DFT results

[r²SCAN] alpha-Al2O3 [R-3c], Zn on Al's site next to interstitial H, net spin 1 μB at charge -1 and 0 μB at charge -2 (remark: one charge is never the lowest (negative U); the pair isn't bound at some charges; this method missed its lab check): transition level ε(−2/−1) measured from the VBM = 4.53 eV, transition level ε(−2/−1) measured down from the CBM = 2.62 eV
[HSE06 + one-dimensional multiphonon theory] β-Si3N4 [P63/m], Al on Si's site next to Si on N's site, on the N site with 3 Si neighbours at a mean 1.74 Å, net spin 0 μB at charge 0 and 1 μB at charge -1, in a metastable form at charge 0 (remark: one charge is never the lowest (negative U); the pair isn't bound at some charges; from an extrapolated curve; other routes probably dominate; depends on where the coupling is taken; such values missed their lab check badly, and real capture can be far faster): direct nonradiative multiphonon hole capture cross section at T = 300 K, initial charge state -1 = 3.3e-21 cm², direct nonradiative multiphonon hole capture cross section at T = 150 K, initial charge state -1 = 2.1e-21 cm², direct nonradiative multiphonon hole capture cross section at T = 450 K, initial charge state -1 = 8.4e-21 cm², Cp (300 K, direct multiphonon capture, defect charge q = -1 before capture) = 3.8e-14 cm³/s, local Arrhenius activation energy of the cross-section for capturing a hole at charge -1, near 300 K = 0.04 eV
[r²SCAN] amorphous oxide of In and Zn in the atomic ratio 1:1, Zn atom (bonded to 4 O at 1.85 to 2.05 Å), pristine, quenched model 6 (remark: such values missed their lab check; a learned potential made the glass): C_Q (e²qQ/h) of ⁶⁷Zn = -26.2 MHz, EFG asymmetry parameter η = 0.63
[r²SCAN] platinum dialuminide [Fm-3m], phosphorus trapped by the platinum vacancy (remark: not checked against measurements; the lowest interstitial has a host atom off its site, which may take a high barrier to reach; in the undisturbed crystal it would dissolve less, bind to vacancies much more strongly and perhaps move faster): log10 of the vacancy concentration per host atom required to trap 50% of the P at 100 °C = -36.3, log10 of the vacancy concentration per host atom required to trap 50% of the P at 400 °C = -20.0, log10 of the vacancy concentration per host atom required to trap 50% of the P at 800 °C = -12.4
[LAK on r2SCAN geometries] amorphous In-Ga oxide (In:Ga = 1:2), O atom (bonded to 3 Ga; 3.43 Å from the defect) at an O vacancy (charge 0; the missing O was bonded to 1 In and 2 Ga; nearest metals Ga at 1.5 Å, In at 1.9 Å, Ga at 2.4 Å, In at 3.2 Å and Ga at 3.6 Å) (remark: such values missed their lab check; a learned potential made the glass): ¹⁷O quadrupolar coupling constant C_Q = 4.06 MHz
[rev-vdW-DF2] reaction Sc(Me-amd)Cp2* → Sc(Me-amd)(Cp)* + (Cp)* on Al/Sc-terminated Al3Sc(111) precovered with 3.4 C2H5 per nm², 2.03 nm² cell, Me-amd: N,N'-dimethylacetamidinate: r(Sc···C) of the scissile bond in the transition structure = 3.01 Å, ν‡ (magnitude of the imaginary frequency, fixed slab) = 13 cm⁻¹, Q_ads^TS (Bader, net) = -0.15 e, ΔZPE‡ (forward) = 0.00 eV
[r2SCAN+rVV10 on rescaled r2SCAN geometries] ruthenia [P4_2/mnm], carbon trapped by the oxygen vacancy, C coordinated by 3 Ru (remark: not checked against measurements; run without spin, though r2SCAN would give the crystal moments): interstitial C–vacancy binding energy without zero-point correction (positive = attractive) = 2.76 eV, trapping energy of interstitial carbon at the vacancy (positive if trapping is favourable, including r2SCAN zero-point energy) = 2.84 eV
[r2SCAN on r2SCAN+rVV10 geometries] bare, unpassivated (110) GaAs, N atom (bonded to 2 C and Zr, and to Ga of the surface; one of 2 alike) of intact adsorbed Zr(NMe2)4, areal coverage of 0.74 per square nanometer: net Bader charge of the nitrogen atom in the ground state = -1.29 e, q_Bader(N) with the core hole (hole charge included) = -1.22 e, change in adsorbate Bader electron population from the ground state to the core-hole state (overestimates electron transfer) = 0.28, spread of the N 1s initial-state shifts across like atoms (highest minus lowest) = 0.09 eV